| formula | space group | functional | reflectance at a wavelength of 450 nm [%] | reflectance at a wavelength of 550 nm [%] | reflectance at a wavelength of 633 nm [%] | reflectance at a wavelength of 650 nm [%] |
|---|---|---|---|---|---|---|
| Y2PdAu8 | Immm | r²SCAN | 50 | 54 | 53 | 53 |
| Pd2Se3 | C2/m | r²SCAN | 54 | 60 | 61 | 61 |
| Ag6Au5Zn | C2/m | r²SCAN | 47 | 90 | 93 | 93 |
| BaNi2Bi2 | I4/mmm | r²SCAN | 33 | 37 | 44 | 45 |
| La6GaSi2 | Immm | r²SCAN | 55 | 57 | 58 | 58 |
| YZr2B6 | P6/mmm | r²SCAN | 44 | 48 | 45 | 44 |
| Cu9Ag | Cmmm | r²SCAN | 57 | 66 | 71 | 73 |
| Li2Au2GaGe | P-6m2 | r²SCAN | 63 | 64 | 64 | 66 |
| MgAu2 | Cmcm | r²SCAN | 64 | 74 | 79 | 79 |
| Ca4PtIn | C2/c | r²SCAN | 55 | 61 | 63 | 63 |
| Ba2Au2P | C2/m | r2SCAN+rVV10 | 39 | 37 | 40 | 40 |
| V6AlAs | Pm-3 | r²SCAN | 60 | 58 | 61 | 61 |
| TaMoFe | P4/nmm | r²SCAN | 57 | 57 | 57 | 57 |
| KCu4Sb2 | R-3m | r²SCAN | 44 | 43 | 36 | 38 |
| VS2 | R-3m | r2SCAN+rVV10 | 30 | 42 | 47 | 45 |
| Ca3Ni4Ge4 | I-43m | r²SCAN | 43 | 50 | 54 | 54 |
| YZr2Zn2 | Cmcm | r²SCAN | 54 | 55 | 54 | 54 |
| Pt5CuZn4 | P4/mmm | r²SCAN | 55 | 57 | 59 | 60 |
| Nb6WAl | Amm2 | r²SCAN | 54 | 63 | 66 | 67 |
| Ba2PtGa7 | P-4m2 | r²SCAN | 56 | 60 | 61 | 60 |
| Nb5AlSb2 | I4/mcm | r²SCAN | 51 | 55 | 56 | 57 |
| Ba2MgAu | Amm2 | r²SCAN | 44 | 55 | 68 | 69 |
| YNi6Ge4 | P-6m2 | r²SCAN | 42 | 51 | 54 | 54 |
| Ba3Pt2Sn7 | Cmmm | r²SCAN | 46 | 53 | 58 | 58 |